Calculated properties

compound  system  method  remark  equilibrium length of the newly formed Cl-Hf bond in the optimized product structure [Å]
amorphous HfO2 film surface carrying 6.7 fluorine atoms per nm²  ligand transfer F* + GeCl4 → Cl* + GeFCl3, which hands Cl to a top Hf atom (originally bonded to 5 F and 1 O), periodic surface cell, 1.19 nm² in area  r2SCAN+rVV10  one patch of a glass that a learned potential made; the surface is metastable, as it has a lower form  2.35